Simulation summary

Formula, Symmetry, System, Method, Remark, Result
caesium lead triiodide, "Cmcm, orthorhombic", -, LDA, doubtful: it includes the strain energy of another functional's geometry, E − E(Pnma) 21.07 meV/atom
SnInAu2, "Pmmn, orthorhombic", starting from the Pmmn structure, r2SCAN-L, -, formation energy per atom -0.18 eV atom⁻¹
Pb3SeSI2, "Cm, monoclinic", -, HSE06, -, lattice parameter along the a axis 14.29 Å; b-axis length 4.350 Å; c lattice constant 8.447 Å; crystallographic density Dx 6.326 g cm⁻³; average nearest-neighbor distance ⟨dNN⟩ 2.949 Å; conventional-cell β 99.53 °
Co4NbTi, "F-43m, cubic", -, MACE-MPA-0 (machine-learned potential), -, formation energy per atom -0.23 eV atom⁻¹